AgHg2GaTe4 [I-42m, no. 121] / DFT (PBEsol) / volume: 32 Å³ per atom
As2S2Se [R-3m, no. 166] / rVV10 / volume: 22 Å³ per atom
Ga7As3Sb4 [R3m, no. 160] / DFT-LDA / volume: 26 Å³ per atom
AuAgIn4 [P4/mmm] / WC / volume: 23 Å³ per atom
Ge3Se5O [P1] / DFT-LDA / volume: 23 Å³ per atom
BiSb3SeTe5 [Cm, no. 8] / DFT-LDA / volume: 31 Å³ per atom
CdSn2As2 [R-3m] / DFT (PBEsol) / volume: 24 Å³ per atom
CaAl2Se4 [Cccm, no. 66] / BLYP / volume: 28 Å³ per atom